Computed values

Q: What does DFT (r2SCAN) give for AgMg2GaO4 (I-42m) (+1.12% shear strain between [001] and [100])?
A: The wavenumber of the lowest-lying optical phonon at the Brillouin zone centre (negative if imaginary) is 88.48 cm-1.

Task: estimate the DFT (r2SCAN) result for CsHSe3 (P21, No. 4) (remark: doubtful).
Answer: hole effective mass (harmonic mean over directions) 2.562 m₀